Task: estimate the r2SCAN result for Cu6AuAl2 (space group P-1).
Answer: field gradient Vzz (Al) -0.31 ×10²¹ V/m², field gradient's asymmetry (Al) 0.69, quadrupole coupling size (Al) 1.10 MHz and highest NQR line (Al) 0.306 MHz

Q: What does r2SCAN+rVV10 give for C12H10Br2FeN2O6 (space group P21/c)?
A: The formation energy is -0.43 eV/atom.

Task: estimate the r2SCAN result for YBi2TaO8 (space group Cmmm).
Answer: states at Fermi level with spin-orbit coupling 0.23 per eV per atom

Q: What does HSE06 give for Ag4RhF7 (space group F-43m)?
A: The calculated least direct gap is 2.30 eV and the calculated band gap with spin-orbit coupling is 2.23 eV.